With DFT (PBEsol), we obtain for Sc4AlN5 (Immm) a B_0 of 218 GPa.
Calculations on orthorhombic Ni8CoFeMn2 (Fmmm, #69) with MEAM (force field) (remark: not the ground state) yield a B_0 of 183 GPa.
With hybrid DFT (HSE06), we obtain for tetragonal InSc2YN (P4/mmm, #123) a B_0 of 105 GPa.
Calculations on cubic Sr3AsCl3 (Pm-3m, #221) with DFT (PBEsol) yield a B_0 of 35 GPa.